Calculated properties

At the hybrid DFT (HSE06) level, a Fe_Mo center in W₂MoAl (space group Ama2) (1 in 8) shows a density of electronic states g(E) within roughly 0.4 eV on either side of the Fermi level of 0.363 states/eV per atom. At the rev-vdW-DF2 level, a neutral Hf vacancy (site 1 of 2) in Hf2Ta2SSe7 (space group P3m1) (36-atom cell) shows a density of electronic states g(E) within roughly 0.4 eV on either side of the Fermi level of 0.461 states/eV per atom. According to r2SCAN+D3(BJ)-ATM, a Hf_Nb center (next to 8 Nb) in Nb₃Ru (space group Fm3̄m) (1 in 24) (remark: doubtful: the k-mesh, or the interpolation on it, may be too coarse) has a density of electronic states g(E) within roughly 0.4 eV on either side of the Fermi level of 0.606 states/eV per atom. According to BEEF-vdW, O substituting for N (site 8 of 8) in Hf2Zr5TaN8 (space group P1) (1 in 16) has a density of electronic states g(E) within roughly 0.4 eV on either side of the Fermi level of 0.296 states/eV per atom.